{"compound": "Ca₂MoN₃", "space_group": "P1̄", "method": "r2SCAN+rVV10", "computed band gap [eV]": 1.1}
{"compound": "MgSnSb₂Br₄", "space_group": "P3m1", "method": "DD-r2SCANH with spin-orbit coupling", "computed band gap [eV]": 1.6}